Calculated properties

Crystal & Space group & System & Theory & Shortest Mo–Mo distance [Å] \\
\hline
MoGe5N8 & Pm & middle pair & r2SCAN & 3.395 \\
triclinic Ti$_8$MoSi$_3$C$_3$ & P1, triclinic & close pair & r2SCAN & 3.013 \\
triclinic Ta$_{12}$MoW$_5$ & P-1, triclinic & close pair & r2SCAN & 2.775 \\
monoclinic Ta$_5$MoMn$_2$Ga$_4$C$_4$ & Cm, monoclinic & close pair & PBEsol & 2.935 \\